{"formula": "monoclinic RuCo6", "sg": "C2/m", "xc": "DFT (PBEsol)", "energy of formation [eV per atom]": 0.10}
{"formula": "orthorhombic ordered ZnSe0.5S0.25Te0.25", "sg": "Pmm2", "xc": "WC", "remark": "doubtful: it includes the strain energy of another functional's geometry", "energy of formation [eV per atom]": -0.56}
{"formula": "monoclinic SbSn2", "sg": "P2", "xc": "PET-OMAD-S (machine-learned potential)", "energy of formation [eV per atom]": 0.01}
{"formula": "orthorhombic ScGaO3", "sg": "Pnma", "xc": "DFT-LDA", "remark": "doubtful: it includes the strain energy of another functional's geometry", "energy of formation [eV per atom]": -2.99}